Simulation summary

crystal; space group; system; theory; remark; result
AlF3; -; recoiling F atom, α-AlF3 structure, bonded to 2 Al, 176-atom cell at 0 K, kicked about 3° off the line of one of its bonds, towards that neighbour, 3° from pointing at a bonded neighbour, 124° from the c axis, on a line that passes 0.1 Å from the Al atom 1.8 Å ahead; r²SCAN molecular dynamics; the pseudopotentials are a few % off in the closest collision; "maximum displacement of the primary knock-on atom after a recoil of 51.4 eV 0.97 angstrom; maximum displacement of the primary knock-on atom after a recoil of 56.3 eV 0.99 angstrom"
disilicon dinitride oxide; -; primary knock-on oxygen atom, sinoite structure, axes c < b < a, bonded to 2 Si, 200-atom cell at 0 K, kicked about 3° off [010], 74° from pointing at a bonded neighbour, on a line that passes 1.6 Å from the Si atom 0.4 Å ahead; r²SCAN molecular dynamics; -; "maximum displacement of the primary knock-on atom after a recoil of 11.9 eV 2.03 angstrom; maximum displacement of the primary knock-on atom after a recoil of 14.3 eV 2.39 angstrom; maximum displacement of the primary knock-on atom after a recoil of 17.2 eV 3.37 angstrom; maximum displacement of the primary knock-on atom after a recoil of 18.8 eV 5.66 angstrom; maximum displacement of the primary knock-on atom after a recoil of 20.6 eV 6.08 angstrom"
Si3N4; -; recoiling N atom, β-Si3N4 structure, on a threefold axis, bonded to 3 Si, 182-atom cell at 0 K, kicked along [-0.96 1 -0.04 0.97], 15° from pointing at a bonded neighbour, on a line that passes 0.5 Å from the Si atom 1.7 Å ahead; r²SCAN molecular dynamics; -; "maximum displacement of the primary knock-on atom after a recoil of 11.9 eV 0.73 angstrom; maximum displacement of the primary knock-on atom after a recoil of 14.3 eV 0.86 angstrom; maximum displacement of the primary knock-on atom after a recoil of 17.2 eV 1.00 angstrom; maximum displacement of the primary knock-on atom after a recoil of 20.6 eV 1.09 angstrom; maximum displacement of the primary knock-on atom after a recoil of 24.8 eV 1.20 angstrom; maximum displacement of the primary knock-on atom after a recoil of 29.7 eV 1.44 angstrom"
tungsten diselenide; -; primary knock-on selenium atom, 2H polytype, bonded to 3 W, 150-atom cell at 0 K, at r2SCAN+rVV10's lattice, kicked along [0.8 -1 0.2 -0.14], 60° from pointing at a bonded neighbour, on a line that passes 1.5 Å from the Se atom 3.0 Å ahead; r²SCAN molecular dynamics; -; "maximum displacement of the primary knock-on atom after a recoil of 6.91 eV 1.49 angstrom; maximum displacement of the primary knock-on atom after a recoil of 9.95 eV 2.89 angstrom; maximum displacement of the primary knock-on atom after a recoil of 11.9 eV 3.29 angstrom; maximum displacement of the primary knock-on atom after a recoil of 14.3 eV 3.68 angstrom; maximum displacement of the primary knock-on atom after a recoil of 17.2 eV 5.92 angstrom"
indium phosphide; F-43m; primary knock-on indium atom, bonded to 4 P, 144-atom cell at 0 K, kicked along [0.27 -0.77 1], 48° from pointing at a bonded neighbour, on a line that passes 1.0 Å from the In atom 4.0 Å ahead; r²SCAN molecular dynamics; -; "maximum displacement of the primary knock-on atom after a recoil of 6.91 eV 2.38 angstrom; maximum displacement of the primary knock-on atom after a recoil of 8.29 eV 2.61 angstrom; maximum displacement of the primary knock-on atom after a recoil of 9.95 eV 2.86 angstrom; maximum displacement of the primary knock-on atom after a recoil of 11.9 eV 3.19 angstrom; maximum displacement of the primary knock-on atom after a recoil of 14.3 eV 3.81 angstrom; maximum displacement of the primary knock-on atom after a recoil of 15.7 eV 5.28 angstrom"
magnesium oxide; Fm-3m; primary knock-on oxygen atom, bonded to 6 Mg, 184-atom cell at 0 K, kicked along [0.63 1 -0.58], 40° from pointing at a bonded neighbour, on a line that passes 0.9 Å from the Mg atom 3.5 Å ahead; r²SCAN molecular dynamics; -; "maximum displacement of the primary knock-on atom after a recoil of 11.9 eV 1.54 angstrom; maximum displacement of the primary knock-on atom after a recoil of 14.3 eV 1.73 angstrom; maximum displacement of the primary knock-on atom after a recoil of 17.2 eV 1.92 angstrom; maximum displacement of the primary knock-on atom after a recoil of 20.6 eV 2.11 angstrom; maximum displacement of the primary knock-on atom after a recoil of 24.8 eV 2.31 angstrom; maximum displacement of the primary knock-on atom after a recoil of 29.7 eV 2.46 angstrom"
gallium nitride; P63mc; primary knock-on nitrogen atom, wurtzite structure, bonded to 4 Ga, 192-atom cell at 0 K, kicked along [0.19 0.81 -1 0.17], 14° from pointing at a bonded neighbour, on a line that passes 0.5 Å from the Ga atom 1.9 Å ahead; r²SCAN molecular dynamics; -; "maximum displacement of the primary knock-on atom after a recoil of 11.9 eV 1.13 angstrom; maximum displacement of the primary knock-on atom after a recoil of 14.3 eV 1.20 angstrom; maximum displacement of the primary knock-on atom after a recoil of 17.2 eV 1.56 angstrom; maximum displacement of the primary knock-on atom after a recoil of 18.8 eV 1.88 angstrom; maximum displacement of the primary knock-on atom after a recoil of 20.6 eV 3.20 angstrom"